Simulation summary

[DFT-LDA] monoclinic Ba4Sr2Te5S (space group Cm, no. 8) (remark: doubtful: it includes the strain energy of another functional's geometry): energy of mixing from Ba2SrS3 and Ba2SrTe3 in the P-3m1 structure = 23.47 meV/atom